Simulation summary

ωB97X-D3(BJ) predicts that gaseous MgCl(NEtMe)⁻ (doublet, anion of: chloro(ethylmethylamido)magnesium) has a distance between the magnesium and chlorine atoms of 2.319 Å, a distance between the magnesium and nitrogen atoms of 1.964 Å and an angle subtended at Mg by Cl and N of 115 deg.